First-principles data

Within r2SCAN, the (101) surface of MnTaSi (Pnma) is found to have a work function φ of 4.29 eV. Within r2SCAN, Fe14CoAl (Cmmm) is found to have a formation energy of -0.07 eV per atom. Within RPA, on RPBE's structures, the (001) surface of Ir₅Nb₃ (Fmm2) is found to have a CO adsorption energy (RPA) of -1.58 eV. Within r²SCAN+rVV10, MgRb₄Cl₆ (R3̄c) is found to have a shear modulus of 12 GPa and a Young's modulus E of 30 GPa. Within HSE06, ScLuGdH₃O₃ (Imm2) is found to have a formation energy of -2.29 eV per atom. Within r²SCAN+U, the (102) surface of HfMnMgO₄ (P4₁22) is found to have a surface energy per unit area of 1.57 J/m². Within r²SCAN+U, CoKO₂ (P6₃/mmc) is found to have a shear modulus of 91 GPa and a Young's modulus E of 227 GPa. Within r²SCAN+rVV10, TlSbSe2 (C2/m) is found to have a calculated density of 7.19 g cm⁻³, an energy relative to the most stable decomposition products of -19 meV/atom and a cohesive energy of 3.02 eV per atom.